Computed values

r²SCAN+rVV10 gives a Pt<sub>3</sub>Si(110) [C2/m]/Si<sub>2</sub>N<sub>2</sub>O(110) [Cmc2<sub>1</sub>] stack a closest atomic contact across the interface of 1.73 Å and an interface dipole potential of -0.24 eV.

HSE06 gives TiC(111) contact to 4H-SiC(0001) with interstitial F at the interface (3.05×10¹⁴/cm²) (remark: a lone dopant may differ; an idealized interface; the same calculation in r2SCAN failed its lab check on Si and Ge) a ΔE of the interstitial in bulk 4H-SiC, referenced to the main interface site of 4.23 eV, a relative energy of the interface interstitial (main interface site as zero) of 0.00 eV and an energy change on moving from the main interface site to an interstitial site in the interior of TiC of 1.75 eV.

r²SCAN+rVV10 gives a MoSi<sub>2</sub>(110) [I4/mmm]/AlAs(110) [F-43m] stack a closest atomic contact across the interface of 2.40 Å and an interface dipole potential of -0.62 eV.

r²SCAN+rVV10 predicts that a Pt<sub>2</sub>Si(101) [I4/mmm]/YF<sub>3</sub>(101) [Pnma] stack has a closest atomic contact across the interface of 2.54 Å and an interface dipole potential of 0.29 eV.